{"compound": "Cu", "space_group": "Fm-3m", "method": "CHGNet 0.3.0 (machine-learned potential)", "K_0 [GPa]": 171, "measured": "bulk modulus 133 GPa (fcc)"}
{"compound": "In8NiAu", "space_group": "C222", "method": "MACE-MPA-0 (machine-learned potential)", "K_0 [GPa]": 42}
{"compound": "Li4Fe4As3Bi", "space_group": "P4mm", "method": "MACE-MPA-0 (machine-learned potential)", "K_0 [GPa]": 50}
{"compound": "SnMg2SiO6", "space_group": "R3", "method": "DFT-PBEsol", "K_0 [GPa]": 166}
{"compound": "Pd2PtCoSi4", "space_group": "Pm", "method": "PET-OMat-S (machine-learned potential)", "K_0 [GPa]": 160}
{"compound": "Pd5CoFe4", "space_group": "P4/mmm", "method": "PET-OMat-S (machine-learned potential)", "K_0 [GPa]": 141}
{"compound": "Sc2ZnO4 spinel", "method": "SevenNet-0 (machine-learned potential)", "K_0 [GPa]": 144}
{"compound": "cubic perovskite TiBaO3", "system": "at 4 gigapascals", "method": "DFT-r2SCAN", "K_0 [GPa]": 198, "measured": "TiBaO3 (cubic perovskite, Pm-3m) at ambient pressure: bulk modulus 200 GPa"}
{"compound": "Ru2ScKO6", "space_group": "P4/mmm", "method": "MACE-MPA-0 (machine-learned potential)", "K_0 [GPa]": 187}
{"compound": "Ag", "space_group": "Fm-3m", "method": "DFT-r2SCAN", "K_0 [GPa]": 103, "measured": "bulk modulus 103.6 GPa (fcc, 298 K)"}
{"compound": "half-Heusler MgCuBi", "space_group": "F-43m", "method": "SevenNet-0 (machine-learned potential)", "K_0 [GPa]": 58}
{"compound": "Si7Ge", "space_group": "P-43m", "method": "GFN1-xTB (tight binding)", "K_0 [GPa]": 82}
{"compound": "face-centered cubic Pd", "method": "DFT-PBEsol", "K_0 [GPa]": 208, "measured": "bulk modulus 180.8 GPa (298 K, isothermal)"}
{"compound": "AlSc4N5", "space_group": "C2/m", "method": "DFT-PBE", "K_0 [GPa]": 203}
{"compound": "AlInZn2O5", "space_group": "P6_3/mmc", "method": "SevenNet-l3i5 (machine-learned potential)", "K_0 [GPa]": 155}
{"compound": "AlCu2Co", "space_group": "R-3m", "method": "EAM (force field)", "K_0 [GPa]": 85}
{"compound": "LiI", "space_group": "Fm-3m", "method": "PBE+D3(BJ)", "K_0 [GPa]": 25, "measured": "bulk modulus 17.26 GPa (NaCl structure, ultrasonic)"}
{"compound": "ZnHg4S5", "space_group": "I-4m2", "method": "Stillinger-Weber (force field)", "K_0 [GPa]": 72}
{"compound": "InScY6N8", "space_group": "R-3m", "method": "SevenNet-0+D3(BJ) (machine-learned potential)", "K_0 [GPa]": 159}
{"compound": "Co6TiZnC2", "space_group": "P4/mmm", "method": "DFT-PBEsol", "K_0 [GPa]": 257}
{"compound": "PtCo4Fe5", "space_group": "P4/mmm", "method": "EAM (force field)", "remark": "doubtful: it relaxed to a cell whose proportions differ from the given one's by over 8%", "K_0 [GPa]": 204}
{"compound": "wurtzite InSb", "space_group": "P6_3mc", "method": "PET-MAD-S 1.6+D3(BJ) (machine-learned potential)", "K_0 [GPa]": 45, "measured": "InSb (F-43m): bulk modulus 48.31 GPa"}
{"compound": "Cu3Au-type Ag3Au", "method": "PET-OMat-S (machine-learned potential)", "K_0 [GPa]": 97}
{"compound": "Nb2TaC3", "space_group": "Cm", "method": "PET-MAD-S 1.6 (machine-learned potential)", "K_0 [GPa]": 230}